Computed values

Compound, Symmetry, Case, Theory, Remark, E_vac − EF [eV]
Zr3RhPd2Al3 (10-10), "P-62m, #189", 12.4 Å film, BEEF-vdW, -, 3.91
Y5SiSe4, I4/m, "(100) surface, 9.0 Å film", DFT (r2SCAN), -, 2.63
Co2Se3, -, "(0001) film, about 10 Å thick, with Cr for the outermost Co", PBEsol+SOC, "doubtful: the cells may differ in a second way, such as a distortion that only some of them made, so their differences needn't come from the stated change", 5.16
MgRuCoSi (110), "F-43m, #216", 8.2 Å film, r2SCAN+rVV10, -, 4.27